rev-vdW-DF2 gives GeSi2C2 (R3m) an electronic DOS in a window of about ±0.2 eV centered on the Fermi energy of 0.246 states/eV per atom.
GGA-PBEsol predicts that tetragonal ZnAgMn6N2 (P4/mmm) (uniaxial ε_[100] = +2.4%, ε_⊥ = 0) has an electronic DOS in a window of about ±0.2 eV centered on the Fermi energy of 0.869 states/eV per atom, a spin polarization near E_F of -6.05 %, a largest local spin magnetic moment μ_spin of 3.196 μB, a strain energy E_s of 5.987 meV atom⁻¹ and a uniaxial normal stress (compression negative) of 6.972 GPa.
MS2 gives cubic Ta (Im-3m) an electronic DOS in a window of about ±0.2 eV centered on the Fermi energy of 1.293 states/eV per atom and an average Fermi velocity of 6.172 10⁵ m/s.
WC gives monoclinic Ni3IrSi4 (Pm) an electronic DOS in a window of about ±0.2 eV centered on the Fermi energy of 0.275 states/eV per atom.
GGA-PBEsol predicts that tetragonal SnP has an electronic DOS in a window of about ±0.2 eV centered on the Fermi energy of 0.248 states/eV per atom and an average Fermi velocity of 13.66 10⁵ m/s.
GGA-PBEsol gives Mo (Im-3m) an electronic DOS in a window of about ±0.2 eV centered on the Fermi energy of 0.613 states/eV per atom and an average Fermi velocity of 8.070 10⁵ m/s.
GGA-PBEsol gives monoclinic Zr3Hf3O2 (C2) (ε_biax = -1% in the (001) plane) an electronic DOS in a window of about ±0.2 eV centered on the Fermi energy of 0.653 states/eV per atom, a strain energy E_s of 3.164 meV atom⁻¹ and an average in-plane stress (tensile positive) of -2.815 GPa.
GGA-PBEsol predicts that rhombohedral Y4Se3 (R-3m) has an electronic DOS in a window of about ±0.2 eV centered on the Fermi energy of 0.558 states/eV per atom.
optB88-vdW predicts that β-ZnNi (Pm-3m) has an electronic DOS in a window of about ±0.2 eV centered on the Fermi energy of 0.597 states/eV per atom, an average Fermi velocity of 4.800 10⁵ m/s, a C11 of 137.9 GPa, a C12 of 153.5 GPa and a C44 of 99.75 GPa.
GGA-PBE predicts that dyscrasite (Ag3Sb) (Pmm2) (ε_biax = +1.5% in the (001) plane) has an electronic DOS in a window of about ±0.2 eV centered on the Fermi energy of 0.302 states/eV per atom and an average Fermi velocity of 9.256 10⁵ m/s.
LDA gives ScAu2P2As (P-6m2) an electronic DOS in a window of about ±0.2 eV centered on the Fermi energy of 0.300 states/eV per atom.
GGA-PBEsol gives tetragonal PtRuBe2 (P4/mmm) (at a pressure of 4 GPa) an electronic DOS in a window of about ±0.2 eV centered on the Fermi energy of 0.579 states/eV per atom and an average Fermi velocity of 5.053 10⁵ m/s.
r2SCAN+rVV10 gives rhombohedral BVCSi (R3m) (fixed BVCGe cell) (remark: doubtful: the average over energy may be far from the value at the Fermi level itself, and can even change the other way) an electronic DOS in a window of about ±0.2 eV centered on the Fermi energy of 0.523 states/eV per atom.
rev-vdW-DF2 gives trigonal Sn2VS6 (P-3m1) (at a pressure of 3 GPa) an electronic DOS in a window of about ±0.2 eV centered on the Fermi energy of 0.300 states/eV per atom, a spin polarization near E_F of 78.19 % and a largest local spin magnetic moment μ_spin of 1.158 μB.
AM05 predicts that hexagonal Sn2Fe3Mn3 (P-6m2) (under biaxial strain of +3% in the (0001) plane, other dimensions fixed) (remark: doubtful: the cell may not be fully relaxed) has an electronic DOS in a window of about ±0.2 eV centered on the Fermi energy of 1.030 states/eV per atom, a spin polarization near E_F of -26.49 % and a largest local spin magnetic moment μ_spin of 2.620 μB.
RPBE gives hexagonal BiRu3Hf3AsP (P-6) an electronic DOS in a window of about ±0.2 eV centered on the Fermi energy of 0.447 states/eV per atom.
GGA-PBEsol predicts that cubic AlIr3 (Pm-3m) has an electronic DOS in a window of about ±0.2 eV centered on the Fermi energy of 1.019 states/eV per atom and an average Fermi velocity of 3.416 10⁵ m/s.
GGA-PBE predicts that cubic Au (Im-3m) has an electronic DOS in a window of about ±0.2 eV centered on the Fermi energy of 0.293 states/eV per atom, an average Fermi velocity of 13.72 10⁵ m/s, a C11 of 131.4 GPa, a C12 of 140.7 GPa and a C44 of 54.21 GPa.
GGA-PBEsol predicts that SnSi4Ge5 (R3m) (+1.6% uniaxial strain along [0001], other dimensions held) has an electronic DOS in a window of about ±0.2 eV centered on the Fermi energy of 0.080 states/eV per atom, a strain energy E_s of 2.562 meV atom⁻¹ and a uniaxial normal stress (compression negative) of 2.354 GPa.
r²SCAN gives Li5Sb (R32) an electronic DOS in a window of about ±0.2 eV centered on the Fermi energy of 0.361 states/eV per atom.
GGA-PBE gives orthorhombic ScYSb4 (Amm2) an electronic DOS in a window of about ±0.2 eV centered on the Fermi energy of 0.539 states/eV per atom.
r²SCAN gives a sheet of SnZrSe4 an electronic DOS in a window of about ±0.2 eV centered on the Fermi energy of 0.147 states/eV per atom.
SCAN predicts that tetragonal CoFeB2 (I-4m2) (ε_biax = -2.25% in the (001) plane) has an electronic DOS in a window of about ±0.2 eV centered on the Fermi energy of 0.330 states/eV per atom, a spin polarization near E_F of -27.28 % and a largest local spin magnetic moment μ_spin of 1.923 μB.
LDA gives TiTaAl2 (Cmmm) an electronic DOS in a window of about ±0.2 eV centered on the Fermi energy of 0.603 states/eV per atom and an average Fermi velocity of 4.466 10⁵ m/s.
GGA-PBEsol predicts that rock-salt ScN (Fm-3m) (+3.38% shear strain between [110] and [001]) has an electronic DOS in a window of about ±0.2 eV centered on the Fermi energy of 0.032 states/eV per atom, a strain energy E_s of 6.766 meV atom⁻¹ and a shear stress component of 5.725 GPa.
r²SCAN predicts that ReAg (Cmmm) has an electronic DOS in a window of about ±0.2 eV centered on the Fermi energy of 0.685 states/eV per atom and an average Fermi velocity of 6.203 10⁵ m/s.
r²SCAN gives orthorhombic SnIn3Cu4 (Pmm2) an electronic DOS in a window of about ±0.2 eV centered on the Fermi energy of 0.318 states/eV per atom.
GGA-PBEsol predicts that NaTl (Fd-3m) has an electronic DOS in a window of about ±0.2 eV centered on the Fermi energy of 0.412 states/eV per atom and an average Fermi velocity of 6.609 10⁵ m/s.
r²SCAN gives TiVGe4 (F222) (-0.8% biaxial strain in the (001) plane) an electronic DOS in a window of about ±0.2 eV centered on the Fermi energy of 0.380 states/eV per atom.
r²SCAN predicts that TaCrP8 (C2) (-2% biaxial strain in the (001) plane) has an electronic DOS in a window of about ±0.2 eV centered on the Fermi energy of 0.233 states/eV per atom.
GGA-PBE predicts that VNb2CN2 (P-6m2) (on the lattice of TaNb2CN2) has an electronic DOS in a window of about ±0.2 eV centered on the Fermi energy of 0.483 states/eV per atom.
r²SCAN predicts that cubic RhMn3N (Pm-3m) (remark: doubtful: a missing or small moment may come from starting with too little spin, or none) has an electronic DOS in a window of about ±0.2 eV centered on the Fermi energy of 1.290 states/eV per atom.